First-principles data

La2NiAuC (P4/mmm); r2SCAN; absolute value of eQV_zz/h at the nickel nucleus: 21.5 MHz; highest ν_NQR(Ni): 10.7 MHz; main component Vzz of the EFG tensor at C: -2.85 ×10²¹ V/m²; asymmetry parameter of the electric field gradient at C: 0.00
PtGaAl4 (I41/amd); r2SCAN; intensity reflection coefficient at 450 nm: 58 %; intensity reflection coefficient at 550 nm: 48 %; intensity reflection coefficient at 633 nm: 43 %; intensity reflection coefficient at 650 nm: 41 %
SrPd2Ag2Al (Cmmm); r2SCAN; absolute value of eQV_zz/h at the aluminum nucleus: 8.08 MHz; highest ν_NQR(Al): 2.15 MHz
RhPtZn2 (P4/mmm); r2SCAN; shortest Pt–Zn bond length: 2.61 Å; shortest Rh–Zn bond length: 2.61 Å
Hf6Ga2As (P-62m); r2SCAN (remark: metallic, and in good metals electrons carry most of the heat); bulk/shear modulus ratio: 1.74; longitudinal sound velocity vL: 4.42 km s⁻¹; transverse sound velocity: 2.52 km s⁻¹; average sound velocity: 2.80 km s⁻¹; characteristic Debye temperature Θ: 310 K; κph,min: 0.73 W/mK
BaCO3 (C2/m); r2SCAN; electron occupation of the 5p subshell per barium atom: 6.0; Ba 5p-band center vs. VBM (occupied states): -10.74 eV; electron occupation of the 2p subshell per carbon atom: 1.4; C 2p-band center vs. VBM (occupied states): -5.73 eV; electron occupation of the 2p subshell per oxygen atom: 4.9; O 2p-band center vs. VBM (occupied states): -2.95 eV
AgMnS2 (Cm); r2SCAN; main component Vzz of the EFG tensor at Ag: -11.6 ×10²¹ V/m²; asymmetry parameter of the electric field gradient at Ag: 0.79; main component Vzz of the EFG tensor at Mn: 0.42 ×10²¹ V/m²; asymmetry parameter of the electric field gradient at Mn: 0.66; absolute value of eQV_zz/h at the manganese nucleus: 3.38 MHz; highest ν_NQR(Mn): 0.947 MHz
Ru5CuAl6 (Immm); r2SCAN; imaginary part of the interband dielectric function at 0.5 eV: 96; imaginary part of the interband dielectric function at 0.75 eV: 38; imaginary part of the interband dielectric function at 1 eV: 20; imaginary part of the interband dielectric function at 1.25 eV: 14; imaginary part of the interband dielectric function at 1.5 eV: 12; imaginary part of the interband dielectric function at 2 eV: 13
C14H14N4O3S (P21); r2SCAN+rVV10; V/N: 9 Å³ per atom
NaLiSn2Br6 (R3); HSE06; calculated E_gap: 3.4 eV
CaW2Si2C (P4/mmm); r2SCAN; imaginary part of the interband dielectric function at 0.5 eV: 22; imaginary part of the interband dielectric function at 0.75 eV: 20; imaginary part of the interband dielectric function at 1 eV: 21; imaginary part of the interband dielectric function at 1.25 eV: 21; imaginary part of the interband dielectric function at 1.5 eV: 22; imaginary part of the interband dielectric function at 2 eV: 22
KB3H8 (P21/m); r2SCAN; shear modulus: 6.2 GPa; Young modulus: 15.9 GPa; Poisson's ratio ν: 0.28; crystallographic density Dx: 1.12 g/cm^3; B: 11.0 GPa; Ranganathan–Ostoja-Starzewski anisotropy index: 2.0
Mg3Ni2Ge3 (Cmcm); r2SCAN; mean Mg Bader volume: 6.2 Å³; mean Ni Bader volume: 18.0 Å³; mean Ge Bader volume: 24.7 Å³
BaAu2 (I41/amd); HSE06; calculated E_gap: 0.0 eV
C6H12N2O8 (P21/c); HSE06; calculated E_gap: 5.6 eV
PdAuF4 (C2/c); r2SCAN; abs(m_spin) on Pd (SOC): 0.85 μ_B
Ti2Co3Zn2 (R-3m); r2SCAN; shortest Co–Zn bond length: 2.39 Å; shortest Ti–Co bond length: 2.42 Å
C14H10BrN3O3 (P1); r2SCAN+rVV10; shortest C–Br bond length: 1.89 Å
cristobalite-type BAsO4; HSE06; calculated Eg (direct): 7.30 eV; calculated electronic band gap Eg with SOC included: 6.86 eV
C11H14N2O5 (P21); r2SCAN+rVV10; mean C Bader volume: 7.5 Å³; mean H Bader volume: 6.0 Å³; mean O Bader volume: 16.3 Å³; mean N Bader volume: 12.6 Å³
MnPdAsO6 (C2/c); r2SCAN+U; net spin moment: 0.4 μB/atom
HfZr2C3 (P-3m1); r2SCAN; density of states at the Fermi level: 0.13 per eV per atom
SrHAsO4 (P2/c); r2SCAN; calculated Eg (direct): 4.44 eV
Mn3CrO6 (R-3); r2SCAN+U; magnetic Curie temperature: 159 K; magnetic transition temperature (MFA): 219 K; paramagnetic Curie–Weiss temperature: 199 K; bandwidth of spin-wave excitations: 65 meV; Dsw: 42 meV Å²; exchange stiffness coefficient: 2.5 pJ/m
La3Pd2Ge3 (Cmcm); r2SCAN; ρλ product along the least favorable axis: 92.9 ×10⁻¹⁶ Ω m²
Cu6AlSn (P-6m2); r2SCAN; electron occupation of the 3d subshell per copper atom: 9.8; EF-referenced center of mass of the occupied Cu 3d partial DOS: -3.42 eV; electron occupation of the 3p subshell per aluminum atom: 2.8; EF-referenced center of mass of the occupied Al 3p partial DOS: -3.73 eV; electron occupation of the 5s subshell per tin atom: 1.5; EF-referenced center of mass of the occupied Sn 5s partial DOS: -8.34 eV
Sc9Ni5Ge8 (Immm); r2SCAN; lightness in the CIE L*a*b* color space: 74; colour parameter a*: 2; b* (CIELAB color): 7; CIELAB chroma: 7
CdAl2Br8 (C2/m); r2SCAN+rVV10; E_form: -1.2 eV per atom
Er6Zn23Ge (Fm-3m); r2SCAN; E_form: -0.4 eV per atom
Gd2AuAl6Si4 (R-3m); r2SCAN; ρλ product along the least favorable axis: 138 ×10⁻¹⁶ Ω m²; charge-current spin polarization Pj: 5 %
Zr5NiSb3 (P63/mcm); r2SCAN; shear modulus: 68.0 GPa; Young modulus: 172 GPa; Poisson's ratio ν: 0.27; crystallographic density Dx: 7.86 g/cm^3; B: 124 GPa; Ranganathan–Ostoja-Starzewski anisotropy index: 0.11
NaCaB5O9 (P21/c); r2SCAN; shear modulus: 31.9 GPa; Young modulus: 81.1 GPa; Poisson's ratio ν: 0.27; crystallographic density Dx: 2.64 g/cm^3; B: 54.9 GPa; Ranganathan–Ostoja-Starzewski anisotropy index: 1.6 [experimental value: density 2.601 g/cm³ (calculated from X-ray cell)]